Simulation summary

compound & symmetry & system & functional & result \\
\hline
monoclinic GeRu$_{5}$ & P2/m, no. 10 & ε = +2% along [010], all other strain components zero & r²SCAN & mean distance to the nearest neighbour 2.619 Å; shortest distance from Ge to its first shell of neighbours 2.698 Å; longest distance from Ge to its first shell of neighbours 2.783 Å \\
La3SbBiAs & C2/c & at 0.5 GPa & HSE & theoretical band gap 0.0 eV \\
cubic BGa$_{3}$N$_{4}$ & P-43m, no. 215 & - & PBEsol+D4 & volume 10 Å³ per atom \\
rhombohedral SrTiF$_{6}$ (strontium hexafluorotitanate) & R-3m, no. 166 & - & rev-vdW-DF2 & energy of formation -3.7 eV per atom \\